Formula & Symmetry & Case & Method & Remark & Result \\
\hline
clean (10$\bar{1}$0)-oriented AlN surface & - & reaction N2H4(g) → N2H3* + H* (dissociative adsorption; N2H3 goes to the Al atom and H to the N atom) at two bonded surface atoms (bare Al and bare N), surface cell area 1.23 nm² & r²SCAN+rVV10 & not checked against measurements & adsorption energy before reaction (negative if bound) -2.71 eV; reaction energy (from the separated reactants to the product) -3.71 eV \\
gaseous AlCl3(CO) & - & name: carbonyltrichloroaluminium & ωB97M-V//ωB97X-D3(BJ) & - & Cl 3p share of the orbital emptied by vertical ionization 100 %; root-mean-square radius of the orbital emptied by vertical ionization 2.3 Å \\
5-layer stack of BN in Ab Bc Cb Bc Ca stacking & - & stacking sequence read from the bottom up, capital letters denote anions & r²SCAN+rVV10 & - & spacing between the facing atomic planes of layers 1 and 2 (from the bottom) 3.278 Å; spacing between the facing atomic planes of layers 2 and 3 (from the bottom) 3.272 Å; spacing between the facing atomic planes of layers 3 and 4 (from the bottom) 3.269 Å; spacing between the facing atomic planes of layers 4 and 5 (from the bottom) 3.275 Å \\
monoclinic (P21/c) Hf0.5Zr0.5O2 with Ca on 6.25% of the cation sites and W on 6.25% of the cation sites & - & stress-free, one quasi-random Hf14Zr14Ca2W2O64 cell & r²SCAN & not checked against measurements & theoretical band gap (counting any defect levels) 2.85 eV \\
aluminum–calcium neutral-atom pair in isolation & - & pair potential normalized to the Coulomb repulsion of the bare nuclei, lowest electronic state obtained & scalar-relativistic r²SCAN & not checked against measurements & screening function (1.6 Å apart) 0.00361; screening function (1.8 Å apart) 0.00212; screening function (2 Å apart) 0.00105; screening function (2.2 Å apart) 0.000290; screening function (2.4 Å apart) -0.000204; screening function (2.6 Å apart) -0.000468 \\
vacuum-separated Hf$_{0.5}$Zr$_{0.5}$O$_2$ (011) slab containing 8 cation layers and constructed from the monoclinic structure (space group P21/c) & - & interleaved Hf and Zr planes, top and bottom surfaces each with 3 H$_2$O adsorbed per 38 Å² cell & LDA on r²SCAN+rVV10 geometries & the same calculation in r2SCAN+rVV10 missed its lab check & surface energy (mean of both faces, relative to the crystal and free H2O at 0 K) -0.54 J/m2; energy change from the bare film (per H2O taken up, negative if favorable) -1.795 eV \\
gaseous La(SMe)3 & - & name: tris(methanethiolato)lanthanum & ωB97M-V without VV10//ωB97X-D3(BJ) & - & dipole moment 0.04 D \\
bare TiC(100) & - & reaction HfCl4 → HfCl3* + Cl* at a full inhibitor layer of butanethiol (bound by BuSH → C4H9S* + H*; 2.5 per nm²), less one molecule per cell,, 1.21 nm² cell, gas at 10 Pa & transition-state theory on r²SCAN+rVV10 & not checked against measurements; with estimated vibrations & Arrhenius activation energy of the reaction from the adsorbed state (250 °C) 1.30 eV; log10 of the prefactor of the reaction from the adsorbed state in s⁻¹ (250 °C) 13.1; log10 of the rate constant of the reaction from the adsorbed state in s⁻¹ (250 °C) 0.6; log10 of the reverse rate constant in s⁻¹ (250 °C) 11.5; log10 of the forward rate per site in s⁻¹, ignoring the reverse reaction (250 °C) 0.6 \\
MoCl$_4$* decomposition to MoCl$_3$* + Cl* over Mo/N-terminated β-Mo$_2$N(001) & - & - & rev-vdW-DF2 & it probably has a faster way to split & Mo-Cl distance in the transition state (breaking bond) 2.94 Å; magnitude of the transition state's imaginary frequency (rigid slab) 99 cm-1; net Bader charge on the adsorbate in the transition state -1.43 e; zero-point correction to the forward barrier -0.01 eV \\
Ti2AlC & P63/mmc & H trapped at a vacancy of Ti, H next to 3 Ti, one Al atom moved from its own site to a site of Ti & r²SCAN+rVV10 on rescaled r²SCAN geometries & not checked against measurements; the lone vacancy reconstructs, with one Al atom moved from its own site to a site of Ti & binding energy of interstitial H to the vacancy (positive if they attract, without zero-point energy) 0.82 eV; binding energy of interstitial H to the vacancy (positive if they attract, with zero-point energy from r2SCAN) 0.85 eV \\
Si adatom on Si-terminated A15 Mo3Si(210) & - & ideal bulk truncation, energetically most favorable termination & RPBE & not checked against measurements; this ideal face wouldn't be stable in equilibrium & effective formation energy (against the bulk, stoichiometric crystal at 300 °C) -1.24 eV \\
HF on Si(100)-(2×1) with each dimer atom capped by a single F & - & molecularly adsorbed at 0.85 per nm² & r²SCAN+rVV10 & not checked against measurements & adsorption energy (negative if bound) -0.42 eV \\
monoclinic HfO2(001) between TaN(001) electrodes & - & N atom (bonded to 6 Ta at 2.12 to 2.40 Å; 2.2 Å into the electrode from the electrode's outer plane) in a stack & r²SCAN & one small model of the interface; the stack has a lower, rebuilt form & Bader charge of N (ground state) -1.78 e \\
fluorinated rutile SnO2(110), with 9.3 F per nm² & - & reaction Sn(acac)2* + 2 F* → Sn vacancy + SnF2(acac)2(g) at a top Sn atom (originally bonded to 5 O and 1 F), 1.29 nm² cell & rev-vdW-DF2//r²SCAN+rVV10 & not checked against measurements; a state may be metastable; sensitive to the slab's thickness & desorption energy of the etch product 2.69 eV \\
gas-phase Ga(GeH$_3$)Cl$_2$ fragmentation yielding GaCl$_2$ and GeH$_3$ & - & - & B2GP-PLYP-D3(BJ)//ωB97X-D3(BJ) & not checked against measurements & bond dissociation energy at 0 K 2.90 eV \\
wurtzite GaN & P63mc & interstitial Ir, net spin 0 μB at charge +3 and 1 μB at charge +2, in a metastable form at charge +2 & HISS & one charge is never the lowest (negative U); such values missed their lab check & emission width at 0 K (hole capture at charge +2) 0.49 eV \\